compound	system	functional	remark	result
4H-CSi	C-site O, lattice site of multiplicity 2 and Wyckoff letter b, bonded to 4 Si, bond lengths averaging 1.88 Å	r2SCAN with HSE06 band edges	-	no-phonon line energy for hole trapping by the defect in charge state +1 2.16 eV; reorganization energy for hole capture by the q = +1 defect 0.52 eV; mean phonon energy of the q → q + 1 hole-capture transition with q = +1 67 meV; lower bound on the Huang–Rhys factor S for hole capture in charge state +1 7.8; ΔE_b (classical, nonradiative hole capture, q = +1) 1.31 eV; emission FWHM at 300 K for hole capture in charge state +1 0.47 eV
aqueous [Ga(CH4N2O)(H2O)5]³⁺ ion	octahedral, singlet, ligand bound by 1 carbonyl O; ligand, in any protonation state: urea	ωB97M-V/SMD//B3LYP-D4 with no outer waters	-	IAO charge on Ga 1.41 e; intrinsic atomic orbital charge on the urea ligand 0.32 e; mean IAO partial charge on the H₂O ligands 0.25 e; IAO partial charge of the most positively charged hydrogen atom 0.458 e
amorphous In-Ga-Zn oxide (In:Ga:Zn = 5:1:3)	Zn atom (bonded to 4 O at 1.94 to 2.07 Å), defect-free, quenched sample 4	LAK on r2SCAN geometries	such values missed their lab check; a learned potential made the glass	⁶⁷Zn C_Q 19.5 MHz
SiH(NMe2)3 adsorbed on dried amorphous SiO2, with strained, exposed Si and 1.4 free OH per nm²	molecular adsorption, coverage 0.69 nm⁻²	r2SCAN+rVV10	one small patch, and a learned potential made the glass; the surface is metastable, as it has a lower form; at best metastable, as a reacted form is lower in r2SCAN+rVV10	shortest bond from adsorbate N to surface Si 1.95 angstrom; largest Δr(Si–N) upon adsorption 0.151 angstrom; largest Δr(C–N) upon adsorption 0.066 angstrom; largest Δr(Si–H) upon adsorption -0.027 angstrom